First-principles data

1. SiO2 layer on Si0.75Ge0.25(001) strained to match silicon in-plane, Si dangling bond (backed by two Si and one Ge, a model of the Pb1 centre) near the interface, 1.0 Å into the Si0.75Ge0.25 from interface 1, total charge +1, reaction: Si-H + H in a bond of the channel → bare Si + H2: HISS (remark: one path at one site in one model; the H2 is bound to the site; the reactants have a lower arrangement; the same calculation in HSE06 missed its lab check) initial state energy (EIS) with respect to the isolated neutral DB, gaseous H2 and a hole at the Si0.75Ge0.25 valence band edge -0.08 eV